formula & symmetry & case & functional & 50% quantile of the κ$_{L}$-weighted phonon frequency distribution for a 100 nm grain size [1/cm] & 90% quantile of the κ$_{L}$-weighted phonon frequency distribution for a 100 nm grain size [1/cm] \\
\hline
Ba$_{2}$WO$_{3}$F$_{4}$ & Cc, monoclinic & for T = 300 K & DFT (r2SCAN) & 45 & 680 \\
Mg2B2O5 & P-1 & at 300 K & DFT (r2SCAN) & 133 & 295 \\
La2Pt2O5 & P42/m & at 300 K & DFT (r2SCAN) & 73 & 162 \\
TlCrP$_{2}$O$_{7}$ & P2$_{1}$/c, monoclinic & for T = 300 K & r2SCAN+U & 114 & 355 \\
CuScSeS & C2/m, monoclinic & for T = 300 K & DFT (r2SCAN) & 54 & 129 \\
MgMnIn$_{4}$S$_{8}$ & R3m, rhombohedral & for T = 300 K & DFT (r2SCAN) & 46 & 107 \\
SbAsP$_{2}$ & Cm, monoclinic & for T = 600 K & r2SCAN+rVV10 & 58 & 132 \\
double perovskite Sr$_{2}$GdSbO$_{6}$ & - & for T = 300 K & DFT (r2SCAN) & 68 & 206 \\
Sr5Se4S & I4/mmm & at 300 K & r2SCAN+rVV10 & 82 & 131 \\
BaCo2(PO4)2 & R-3 & at 300 K & r2SCAN+U & 86 & 244 \\
AgAuGa2O4 & P-6m2 & at 300 K & DFT (r2SCAN) & 105 & 265 \\
CaGa$_{2}$P$_{2}$ & P6$_{3}$/mmc, hexagonal & for T = 600 K & DFT (r2SCAN) & 92 & 189 \\
NaSr3TaO6 & R-3c & at 600 K & DFT (r2SCAN) & 67 & 226 \\
K$_{3}$Tm(PO$_{4}$)$_{2}$ & P2$_{1}$/m, monoclinic & for T = 300 K & DFT (r2SCAN) & 55 & 210 \\
TiV$_{2}$O$_{6}$ & Cm, monoclinic & for T = 300 K & r2SCAN+U & 101 & 298 \\
CaSc2Te4 & P2/m & at 300 K & r2SCAN+rVV10 & 61 & 125 \\
Ba2Ru3O10 & C2/m & at 300 K & DFT (r2SCAN) & 64 & 310 \\
Zn$_{2}$Si$_{2}$AsP$_{3}$ & C2, monoclinic & for T = 300 K & DFT (r2SCAN) & 77 & 186 \\
BaCuP2O7 & P-1 & at 300 K & DFT (r2SCAN) & 63 & 284 \\
chalcopyrite zinc tin nitride & I$\bar{4}$2d, tetragonal & for T = 600 K & DFT (r2SCAN) & 104 & 185 \\
silver selenogallate & P$\bar{4}$m2, tetragonal & for T = 300 K & r2SCAN+rVV10 & 61 & 141 \\
CaAg2ZnF8 & P-1 & at 300 K & DFT (r2SCAN) & 87 & 315 \\
Ba$_{2}$CoTeO$_{6}$ & Fm$\bar{3}$m, cubic & for T = 600 K & r2SCAN+U & 81 & 417 \\
holmium oxysulfate & C2/c, monoclinic & for T = 600 K & DFT (r2SCAN) & 89 & 525 \\
Bi$_{2}$Te$_{2}$S & P2$_{1}$/m, monoclinic & for T = 300 K & r2SCAN+rVV10 & 39 & 101 \\
Ga$_{5}$P$_{3}$Te$_{2}$S & Pmm2, orthorhombic & for T = 300 K & DFT (r2SCAN) & 64 & 131 \\
ZnBeSe$_{2}$ & Pna2$_{1}$, orthorhombic & for T = 300 K & DFT (r2SCAN) & 67 & 170 \\
lanthanum lutetium oxide & R$\bar{3}$, rhombohedral & for T = 600 K & DFT (r2SCAN) & 59 & 160 \\
Sr$_{2}$BN$_{2}$I & P2$_{1}$/m, monoclinic & for T = 300 K & DFT (r2SCAN) & 52 & 152 \\
BaAl$_{4}$Se$_{7}$ & Pc, monoclinic & for T = 300 K & r2SCAN+rVV10 & 91 & 329 \\
Y$_{2}$Te$_{4}$O$_{11}$ & C2/c, monoclinic & for T = 600 K & DFT (r2SCAN) & 51 & 228 \\
Ca$_{3}$PtO$_{6}$ & R$\bar{3}$, rhombohedral & for T = 600 K & DFT (r2SCAN) & 62 & 182 \\